First-principles data

The (10-10) surface of Mo15S19 [P63/m] was studied in RPBE, where its adsorption energy of H by RPBE equals 0.11 eV, its adsorption energy of OH by RPBE equals -0.18 eV and its adsorption energy of H less that of OH by RPBE equals 0.29 eV.
Na3Li3Sb2 [P-3m1] was studied in r2SCAN+rVV10, where its energy of formation equals -0.65 eV per atom.
The (01-18) surface of gamma-InSe was studied in r²SCAN (remark: perhaps lowered by a distortion), where its surface energy equals 0.41 J/m².
Within r²SCAN, Ba<sub>3</sub>SnO<sub>5</sub> [P4/mmm, tetragonal] is found to have an energy of formation of -2.63 eV per atom.